Calculated properties

Within r2SCAN, Fe$_{2}$PdPtTe$_{8}$ [C2/m, No. 12] (remark: doubtful: the run may have ended in a false, metastable or unconverged electronic or spin state) is found to have a density of states within about 0.4 eV of the Fermi level of 0.538 states/eV per atom, a spin polarisation near the Fermi level of -28.08 % and a largest spin moment on one atom of 1.781 μB.

Within LDA (VWN), HfZrTi$_{6}$N$_{8}$ [Fmmm, No. 69] (+4.5% shear strain between [100] and [010]) is found to have a density of states within about 0.4 eV of the Fermi level of 0.408 states/eV per atom.

ZrTiTa$_{2}$Nb$_{4}$Ge$_{4}$ [Pmm2, No. 25] (on the lattice of ZrTiTa2V4Ge4) was studied in r2SCAN, where its density of states within about 0.4 eV of the Fermi level equals 0.402 states/eV per atom.

Within r2SCAN, TaNbN$_{2}$ [Pm, No. 6] (Pm order with 42% unlike pairs) is found to have a density of states within about 0.4 eV of the Fermi level of 0.117 states/eV per atom and an energy relative to the Pmm2 order with 25% unlike pairs of -0.326 meV/atom.

Within r2SCAN, MnIr$_{3}$ [I4/mmm, No. 139] (spins up-up-down) is found to have a density of states within about 0.4 eV of the Fermi level of 0.806 states/eV per atom, a spin polarisation near the Fermi level of 4.34 % and a largest spin moment on one atom of 3.555 μB.

Within PBEsol, Ti$_{5}$Cu$_{6}$Al [Immm, No. 71] is found to have a density of states within about 0.4 eV of the Fermi level of 0.932 states/eV per atom, a spin polarisation near the Fermi level of 7.51 % and a largest spin moment on one atom of 0.745 μB.

Within r2SCAN+D3(BJ), YIrAgAl$_{5}$ [C2/m, No. 12] (+2% uniaxial strain along [010]) is found to have a density of states within about 0.4 eV of the Fermi level of 0.308 states/eV per atom, an energy relative to the unstrained cell of 2.741 meV/atom and a uniaxial stress, positive in tension of 2.358 GPa.

Within PBEsol, PbGe$_{14}$Si [P3m1, No. 156] (at 2 GPa) is found to have a density of states within about 0.4 eV of the Fermi level of 0.123 states/eV per atom.

TcPdO$_{4}$ [P2$_{1}$/c, No. 14] (+3% biaxial strain in the (001) plane) was studied in PBEsol, where its density of states within about 0.4 eV of the Fermi level equals 0.578 states/eV per atom and its mean in-plane stress, positive in tension equals 6.230 GPa.

Within PBEsol, Hf$_{4}$GaO$_{8}$ [F$\bar{4}$3m, No. 216] (-1.5% biaxial strain in the (001) plane, other dimensions held) is found to have a density of states within about 0.4 eV of the Fermi level of 0.217 states/eV per atom, an energy relative to the unstrained cell of 5.213 meV/atom and a mean in-plane stress, positive in tension of -3.851 GPa.

La$_{3}$Y$_{3}$P$_{2}$As$_{4}$ [C2, No. 5] (+3% uniaxial strain along [010]) was studied in v2-sregTM, where its density of states within about 0.4 eV of the Fermi level equals 0.118 states/eV per atom.

Within r2SCAN, VAg$_{5}$ [P2/m, No. 10] (at 6 GPa) is found to have a density of states within about 0.4 eV of the Fermi level of 0.449 states/eV per atom and a largest spin moment on one atom of 2.720 μB.

Within r2SCAN, HgScAu [P-62m] is found to have a density of states within about 0.4 eV of the Fermi level of 0.642 states/eV per atom, a shear modulus (Hill average) of 29.50 GPa, a Young's modulus (Hill average) of 80.68 GPa, an elastic constant C11 of 164.2 GPa, an elastic constant C12 of 103.3 GPa and an elastic constant C13 of 83.88 GPa.

Within WC, Ag$_{2}$BiGaSe$_{4}$ [P1, No. 1] (Cm order) is found to have a density of states within about 0.4 eV of the Fermi level of 0.218 states/eV per atom.

Within r2SCAN-L, Re3Pt12Cu [P4/mmm] is found to have a density of states within about 0.4 eV of the Fermi level of 1.160 states/eV per atom.

Pd5AuSn3 [P63/mcm] was studied in HSE12, where its density of states within about 0.4 eV of the Fermi level equals 0.231 states/eV per atom.